Sr2Au3Ga (space group Pmm2, orthorhombic), Zn substitutional on Ga, 1 in 4
functional: mBEEF
DOS within ~0.4 eV of EF: 0.496 states/eV per atom

NbRuCoAg (space group Pmmm), Fe substituting for Co, 1 in 8
functional: GGA-PBEsol
DOS within ~0.4 eV of EF: 0.711 states/eV per atom
spin polarization ratio near the Fermi energy: -44.85 %
total spin moment ms of the cell: 6.953 μ_B
maximum local spin moment: 2.014 μ_B

MgTiCu4 (space group F-43m, cubic), neutral Ti-site vacancy, 24-atom cell
functional: HISS
DOS within ~0.4 eV of EF: 0.448 states/eV per atom

Nb4NiGa (space group P4/mcc, tetragonal), neutral Nb-site vacancy, 24-atom cell
functional: HSE
DOS within ~0.4 eV of EF: 0.658 states/eV per atom